Formula & Symmetry & Theory & Cell volume per atom [Å^3/atom] \\
\hline
In2Ga3AlN6 & Cm, No. 8 & SevenNet-l3i5 (machine-learned potential) & 12.9 \\